DFT results

formula  system  method  remark  result
otherwise Cl-terminated Si(001)-(2×1)  reaction Cl* + H* → HCl(g) (recombinative desorption) at the two atoms of one dimer (Ge-Cl and Ge-H), 2.36 nm² supercell  transition-state theory on ωB97M-V//r²SCAN+rVV10  r2SCAN+rVV10 missed its lab check on barriers; the products lie above the transition state  log10[k(400 °C)/s⁻¹] -0.9; log10[k(600 °C)/s⁻¹] 2.3; log10[k(800 °C)/s⁻¹] 4.3; log10[k(1000 °C)/s⁻¹] 5.7
α-cristobalite SiO2(101) surface with a single-silanol density of 4.9 nm⁻²  reaction O-H* + VOCl3 → O-VOCl2* + HCl (first ligand exchange), 1.63 nm² supercell  transition-state theory on HSE06-D3(BJ)//r²SCAN+rVV10  r2SCAN+rVV10 missed its lab check on barriers  log10 of the rate constant in s⁻¹ from the adsorbed state at 300 °C 8.0; log10 of the rate constant in s⁻¹ from the adsorbed state at 400 °C 8.6